Calculated properties

According to r²SCAN, Pd3Be (Cmcm, no. 63) (remark: not checked against measurements) has a ρ₀λ product along a (constant mean free path approximation) of 9.57 ×10⁻¹⁶ Ω m², a product of bulk resistivity and electron mean free path for current along b, with constant mean free path of 12.5 ×10⁻¹⁶ Ω m², a resistivity–mean free path product for transport along c, constant-λ approximation of 14.9 ×10⁻¹⁶ Ω m² and a direction-averaged ρ₀λ product (constant mean free path approximation) of 11.9 ×10⁻¹⁶ Ω m².